LDA run on TiIr (Cmmm, no. 65) (remark: doubtful: it includes the strain energy of another functional's geometry) finished: energy of formation = -0.88 eV per atom
GGA-PBEsol run on RbBa2SbO (P4/mmm, no. 123) finished: energy of formation = -1.49 eV per atom
optB88-vdW run on WPt4Al3 (P4/mmm, no. 123) finished: density of states within about 0.2 eV of the Fermi level = 0.586 states/eV per atom
r2SCAN+D3(BJ)-ATM run on V4Se3S5 (Cm, no. 8) finished: net moment = 0.35 μB per atom
LDA run on LaLuNb2O8 (I-4, no. 82) (remark: doubtful) finished: mean electron mass = 2.07 electron masses
r²SCAN run on Cd2Be3S3Se2 (R3m) finished: energy of formation = -0.81 eV per atom
r²SCAN run on V7Ge (Pm-3, no. 200) (remark: without LO-TO splitting) finished: top optical phonon = 327 cm⁻¹
GGA-PBEsol run on wurtzite MgSe (P63mc), -0.75% biaxial strain in the (11-20) plane finished: energy relative to the unstrained cell = 0.549 meV/atom, mean in-plane stress, positive in tension = -0.442 GPa
GGA-PBEsol run on Sr2MgSe3 (P-3m1, no. 164) finished: long-wavelength refractive index (mean over directions) = 2.437, birefringence (extraordinary less ordinary index) = 0.010
PET-MAD-S 1.6 (machine-learned potential) run on CGe7 (P3m1, no. 156) finished: elastic constant C44 = 41.79 GPa, Poisson's ratio (Hill average) = 0.243, Vickers hardness (empirical estimate) = 7.205 GPa, longitudinal speed of sound in a polycrystal = 5.114 km/s, transverse speed of sound in a polycrystal = 2.978 km/s, elastic Debye temperature = 361.9 K
BEEF-vdW run on Ag2CdSiS2Se2 (Fmm2, no. 42) finished: mean electron mass = 0.13 electron masses
GGA-PBEsol run on Y3AuZn2 (P-3m1) finished: lowest optical phonon at the zone centre (negative if imaginary) = 45.43 cm⁻¹, resistivity from phonons at 300 K (in the basal plane) = 50.48 μΩ cm, resistivity from phonons at 300 K (along c) = 84.73 μΩ cm, electron-phonon coupling constant λ = 0.480, electrons' mean free path at 300 K = 3.222 nm
r²SCAN run on B4N2PAs (R3m, no. 160), -1% uniaxial deformation along [0001] finished: volume = 9.2 Å³ per atom
r²SCAN run on In3Ga2Al2As7 (I-4m2, no. 119) finished: lattice constant a = 4.137 Å, lattice constant c = 41.11 Å, density = 5.014 g/cm³, mean distance to the nearest neighbour = 2.515 Å
HSE run on Ca2N2S (C2/c), -0.8% uniaxial strain along [010] (remark: doubtful) finished: calculated smallest direct gap = 0.530 eV
PET-OMat-S (machine-learned potential) run on BaCaCu2P2 (P-3m1, no. 164) (remark: without LO-TO splitting) finished: top optical phonon = 251 cm⁻¹
rVV10 run on W2S3Te (Pm, no. 6) finished: bulk modulus = 52 GPa
optB86b-vdW run on Ca2LaTaO6 (P21/c) finished: mean electron mass = 1.20 electron masses
r2SCAN+rVV10 run on SrPb2O2I2 (C2/m), +3% biaxial strain in the (001) plane finished: lowest optical phonon at the zone centre (negative if imaginary) = 33.79 cm⁻¹
HSE run on dimagnesium germanide (P4/nmm, no. 129) finished: density of states within about 0.2 eV of the Fermi level = 0.221 states/eV per atom
PET-OMat-S (machine-learned potential) run on Mn3Fe2 (P4/mmm, no. 123) finished: lowest optical phonon at the zone centre (negative if imaginary) = 88.28 cm⁻¹
vdW-DF-cx run on LiAgAl2S4 (I-4) finished: mean electron mass = 0.30 electron masses
HSE run on La2PtAu (R3m, no. 160) finished: energy of formation = -1.00 eV per atom
r²SCAN run on K2Li2TeSe (Pmc21) finished: density = 3.108 g/cm³, mean distance to the nearest neighbour = 2.920 Å, lattice constant a = 4.747 Å, lattice constant b = 8.271 Å, lattice constant c = 8.128 Å, mean distance from Te to its 4 nearest neighbours = 2.917 Å
GGA-PBEsol run on LuCaPO (R-3m, no. 166) finished: static permittivity = 18.2
B3LYP run on AgCuIn2Te4 (I-42m, no. 121), +2% biaxial strain parallel to (001), zero out-of-plane strain finished: calculated band gap = 0.80 eV
GGA-PBEsol run on InGa2BSb4 (Pm, no. 6), +3% biaxial strain parallel to (001), zero out-of-plane strain finished: energy relative to the unstrained cell = 18.20 meV/atom, mean in-plane stress, positive in tension = 3.359 GPa
r2SCAN+rVV10 run on Y2RuNiZn (Imm2), +1% biaxial strain in the (001) plane finished: volume = 19.0 Å³ per atom
HSE run on Mg2Hf2Pd (I4/mmm, no. 139) finished: energy of formation = -0.15 eV per atom
PET-OMat-S (machine-learned potential) run on Ag2SnGeTe4 (Fmm2, no. 42) finished: energy of formation = -0.11 eV per atom
HSE run on Mg3Sc2Ru (P4/mmm, no. 123) finished: calculated band gap = 0.00 eV
GGA-PBEsol run on Ti2W2Ru (I4/mmm, no. 139) finished: elastic constant C33 = 394.1 GPa, elastic constant C44 = 89.45 GPa, Poisson's ratio (Hill average) = 0.302, longitudinal speed of sound in a polycrystal = 5.488 km/s, transverse speed of sound in a polycrystal = 2.924 km/s, elastic Debye temperature = 394.4 K